Calculated properties

r2SCAN+rVV10 run on rhombohedral ordered Mg0.8Zn0.2Se (R3m, #160), neutral zinc vacancy finished: ΔM_tot per vacancy = 0.00 Bohr magnetons
r2SCAN meta-GGA run on monoclinic Cs8W3TeO16 (Pm, #6), neutral oxygen vacancy finished: ΔM_tot per vacancy = 0.00 Bohr magnetons
r2SCAN meta-GGA run on orthorhombic ordered MgGe0.5Si0.5N2 (Pmn21, #31), neutral nitrogen vacancy finished: ΔM_tot per vacancy = 1 Bohr magnetons
r2SCAN meta-GGA run on monoclinic KNa2CuAg2As2 (C2/m, #12), neutral silver vacancy finished: ΔM_tot per vacancy = 0.00 Bohr magnetons
r2SCAN+rVV10 run on rhombohedral KSr7Bi3Te3 (R3, #146), neutral tellurium vacancy finished: ΔM_tot per vacancy = 0.00 Bohr magnetons
r2SCAN meta-GGA run on cubic TlGdSe2 (Fd-3m, #227), neutral selenium vacancy finished: ΔM_tot per vacancy = 0.00 Bohr magnetons
r2SCAN+rVV10 run on Sr4Sb2Te (I-42d), neutral Te vacancy finished: ΔM_tot per vacancy = 0.00 Bohr magnetons
r2SCAN meta-GGA run on Pb3Ru4O13 (Pmma), neutral O vacancy finished: ΔM_tot per vacancy = 0.00 Bohr magnetons
r2SCAN meta-GGA run on rhombohedral La15Al16O48 (R32, #155), neutral oxygen vacancy finished: ΔM_tot per vacancy = 0.00 Bohr magnetons
r2SCAN meta-GGA run on In6MoO12 (R-3), neutral O vacancy finished: ΔM_tot per vacancy = 2 Bohr magnetons
r2SCAN meta-GGA run on rhombohedral La3Ni4O12 (R-3c, #167), neutral oxygen vacancy finished: ΔM_tot per vacancy = 2.1 Bohr magnetons
HSE06 hybrid DFT run on rhombohedral ordered In0.5Al0.5BO3 (R-3, #148), neutral oxygen vacancy finished: ΔM_tot per vacancy = 0.00 Bohr magnetons
r2SCAN meta-GGA run on Ba4ZnInNb2O12 (P4/mmm), neutral O vacancy finished: ΔM_tot per vacancy = -3.13 Bohr magnetons
r2SCAN+rVV10 run on Na4CuAgSb2 (Pmma), neutral Ag vacancy finished: ΔM_tot per vacancy = 0.98 Bohr magnetons
r2SCAN meta-GGA run on monoclinic Eu2Mo3O12 (C2/c, #15), neutral molybdenum vacancy finished: ΔM_tot per vacancy = 2 Bohr magnetons
r2SCAN meta-GGA run on rhombohedral BiAlO3, neutral oxygen vacancy finished: ΔM_tot per vacancy = 0.00 Bohr magnetons